Simulation summary

A nearest-neighbor Te_Si–V_Si pair in Si (charge +1, spin 1/2, about Cs symmetry, nucleus: Si with 3 Si at 2.35 to 2.48 Å, 3.7 Å from the atom with the most spin, mean of 2 alike) was studied in r2SCAN on HSE06 geometries, where its N↑ − N↓ in the atom's Voronoi cell equals 0.025 electrons. A nearest-neighbor F_C–N_C pair in 4H-SiC (4H polytype, charge +1, spin 1/2, on the hexagonal site of C and the quasi-cubic site of C, about C1 symmetry, nucleus: Si with 3 C at 1.87 to 1.98 Å, 3.21 Å from the atom with the most spin) was studied in HSE06 hybrid DFT (remark: this charge is never the stable one), where its N↑ − N↓ in the atom's Voronoi cell equals 0.102 electrons, its integrated s spin density inside the atomic PAW sphere equals 0.013 electrons, its integrated p spin density inside the atomic PAW sphere equals 0.026 electrons and its d contribution to the site's PAW-sphere spin magnetisation equals 0.009 electrons.